At the r2SCAN meta-GGA level, Hf3ScSb2 (P-4m2) shows a ρ of 10.45 g/cm3, a mean nearest-neighbour (NN) spacing of 2.893 Å, a lattice parameter a of 4.054 Å, a length of lattice vector c of 7.966 Å and a Sb-site bond length averaged over the 9 nearest neighbours of 2.955 Å.

According to DFT (PBEsol), Ga3S4 (C2/m, monoclinic) has a DOS within ~0.2 eV of EF of 0.185 states/eV per atom, a G_Hill of 27.78 GPa, a Young's modulus (Voigt–Reuss–Hill average) of 73.12 GPa, a ν (Hill average) of 0.316, a polycrystalline longitudinal sound velocity of 4.850 km/s and an isotropic aggregate VS of 2.515 km/s.

According to HSE06 hybrid DFT, rhombohedral CuLaO3 (-3% uniaxial deformation along [0001], cell otherwise fixed) has a DOS within ~0.2 eV of EF of 0.156 states/eV per atom.

At the DFT (PBEsol) level, Ta4VTi5 (P4/mmm) (on the lattice of Ta4VMn5) shows a DOS within ~0.2 eV of EF of 1.476 states/eV per atom.

According to r2SCAN+D3(BJ)-ATM, CuNbPtW (Pmm2, orthorhombic) has a DOS within ~0.2 eV of EF of 0.642 states/eV per atom and a ⟨vF⟩ of 4.135 10⁵ m/s.

At the PET-OMAD-S (machine-learned potential) level, InMg4Se5 (I4/mmm, tetragonal) shows a G_Hill of 36.00 GPa, a Young's modulus (Voigt–Reuss–Hill average) of 89.85 GPa, a c11 of 110.3 GPa, a c12 of 42.42 GPa, a c13 of 29.78 GPa and a c33 of 110.5 GPa.

According to HISS+SOC, Ca2Pt2Zn (Immm) has a DOS within ~0.2 eV of EF of 0.297 states/eV per atom.

At the PBEsol+DMFT level, GaGeRh2Y (P4/nmm, tetragonal) shows a largest persistent d-electron local moment in the paramagnet of 0.042 Bohr magnetons, a max. instantaneous d moment of 1.190 Bohr magnetons and a quasiparticle mass renormalisation of 1.043.